Computed values

## RuRh (I41/amd)
WC results
density of states N(E) averaged over approximately E_F ± 0.2 eV: 1.224 states/eV per atom
average v_F: 4.961 10⁵ m/s